First-principles data

compound	space group	system	method	result
tetragonal Ge2 Hf3	P4/mbm	oxygen at an interstitial site (Oᵢ)	r2SCAN	O binding energy (one added atom) 4.61 eV; effective volume of one added oxygen atom 1.9 Å3; change in total magnetic moment of the cell on adding one O atom 0.00 Bohr magnetons
monoclinic Cu2 In5 Zr4	P2/m	-	r2SCAN	theoretical band gap Eg 0.0 eV
orthorhombic Mg3 Mo1 N4	Pmn2₁	-	r2SCAN	crystallographic density Dx 3.65 g/cm^3; energy above the convex hull of competing phases -82 meV/atom; cohesive energy 4.74 eV/atom
hexagonal Ga1 Mg1 Tm1	P6̄2m	-	r2SCAN	crystallographic density Dx 6.74 g/cm^3; energy above the convex hull of competing phases -38 meV/atom; density of states at the Fermi level 0.11 per eV per atom